DFT results

uncovered (100) face of copper, surface Cu atom (bonded to 8 Cu, and to Cl of the adsorbate; 0.1 Å above the adsorbate-free surface's top heavy atom; one of 6 alike) beside reacted SiCl4 (split into Cl3Si (on Cu) and Cl (on Cu)), θ = 0.99 nm⁻² / RPBE ΔSCF on r²SCAN+rVV10 geometries (remark: its lab check passed, but had no case like this; other products may be lower) / Cu 2p3/2 core-level binding energy relative to E$_F$ (calibrated against one experimental peak) 932.49 eV / Cu 2p3/2 CLS relative to the substrate component -0.32 eV